Si3H8* → SiH3SiH2* + SiH3* reaction on silicon-terminated IrSi(011) (axes b < a < c) | optB88-vdW//rev-vdW-DF2 (remark: not checked against measurements; an adsorbate has partly split) | reaction energy (each species adsorbed separately): -2.67 eV
Si(100)-(2×1):H with one H per dimer atom, etch step F2(g) → F (on a further Si) + F (on a further Si), with the surface's Si-Si parted (the first reaction of F2 near the C-Si dimer bond of (*Si)2(*SiH)CH; C in place of the reacting Si atom), cell area 1.18 nm² | rev-vdW-DF2//r²SCAN+rVV10 (remark: not checked against measurements) | reaction energy (from the separated reactants to the product): -7.43 eV